Computed values

## LaAlO$_{3}$(01-12) (R-3c) covered by PbTe(100) (Fm-3m)
r²SCAN+rVV10 results
work of separation: 0.813 J/m2
shortest interfacial contact distance: 2.20 angstrom
interfacial dipole energy: 1.51 eV

## CoSi(100) (P2$_{1}$3)/BaZrN$_{2}$(001) (P4/nmm) interface
r²SCAN+rVV10 with HSE06 band edges results
remark: this method failed a lab check: a barrier's change between two metals on one substrate
electron Schottky barrier: 0.0668 eV
hole Schottky barrier: 1.92 eV

## β-Al$_{1.25}$In$_{0.25}$Ga$_{0.5}$O$_{3}$/β-(Al$_{0.375}$Ga$_{0.625}$)$_{2}$O$_{3}$, coherently strained to (001)-oriented β-Ga$_{2}$O$_{3}$
a dielectric-dependent hybrid + SOC results
remark: this method failed a lab check: barrier for holes
band offset VBM(β-Al1.25In0.25Ga0.5O3) − VBM(β-(Al0.375Ga0.625)2O3): -0.194 eV

## chromium disilicide [I4/mmm, #139]
r²SCAN+rVV10 results
adhesion energy per unit area on GaN(10−10) at the r²SCAN+rVV10 level: 2.78 J/m2